RPBE gives the (211) facet of orthorhombic Cr2CoB2 (space group Immm) (remark: on (211), nearest to B and Cr) a barrier to splitting gaseous N2 in RPBE of 0.62 eV, a barrier to splitting adsorbed N2 in RPBE of 1.04 eV, a transition-state energy for splitting N2 in RPBE of 0.62 eV and an energy of N2's fragments side by side in RPBE of -1.18 eV.